Within PBEsol+D3, a 2D sheet of triclinic Br4Cd3Cl2 (P-1) (2L) is found to have a VBM depth below vacuum of 7.3 eV.
A 2D sheet of rhombohedral SSeW (R3m) (1L) was studied in LDA (remark: doubtful), where its VBM depth below vacuum equals 6.0 eV.
Within HSEsol, a (110) slab of orthorhombic tridymite (O2Si) (C222_1) (13.1 Å thick film) is found to have a VBM depth below vacuum of 7.7 eV. Experimentally, O2Si (amorphous) has an ionisation energy of 9.4 eV.
Within rev-vdW-DF2, a (110) film of GaAs (about 10 Å thick) is found to have a VBM depth below vacuum of 5.1 eV.
Within PBE+D3(BJ), a 2D sheet of monoclinic Ga3In3Se2Te4 (Cm) (2L) (remark: doubtful) is found to have a VBM depth below vacuum of 5.1 eV.
Within WC, a 2D sheet of tetragonal CdMoO6Te (P-42_1m) (1L) is found to have a VBM depth below vacuum of 8.1 eV.
The (10-10) surface of SnO2 (P3121) (10.6 Å film) was studied in PBEsol, where its VBM depth below vacuum equals 7.7 eV. Measurements on SnO2 (P42/mnm) find an ionisation energy of 8.6 eV.
Within r2SCAN, a (11-20)-oriented trigonal C2SiTi surface (P3m1) (6.5 Å thick film) is found to have a VBM depth below vacuum of 4.4 eV.
The (11-20) surface of rhombohedral LaAlO3 (R-3c) (5.4 Å film) was studied in PBEsol, where its VBM depth below vacuum equals 5.9 eV.
A (100) slab of tetragonal HfO2 (hafnium oxide) (P4_2/nmc) (7.2 Å thick film) was studied in LDA, where its VBM depth below vacuum equals 6.2 eV.
Within HSE06@PBE, a (10-10)-oriented wurtzite AlP surface (16.7 Å thick film) is found to have a VBM depth below vacuum of 6.2 eV.
A 2D sheet of tetradymite-type Sb2SeTe2 (R-3m) (3L) was studied in PBE+D3(BJ), where its VBM depth below vacuum equals 4.6 eV.
a (100)-oriented monoclinic ordered GeS0.75Se1.25 surface (C2) (10.2 Å thick film) was studied in PBE0@PBE, where its VBM depth below vacuum equals 6.6 eV.
a (010)-oriented orthorhombic ordered InBr0.5I0.5 surface (Amm2) (7.0 Å thick film) was studied in PBEsol, where its VBM depth below vacuum equals 5.1 eV.
Within PBEsol, a (11-20)-oriented trigonal MgS2Se2Zn3 surface (P3m1) (9.8 Å thick film) is found to have a VBM depth below vacuum of 5.8 eV.
Within PBE, a (11-20)-oriented rhombohedral ClLi4P surface (R-3m) (6.3 Å thick film) is found to have a VBM depth below vacuum of 4.0 eV.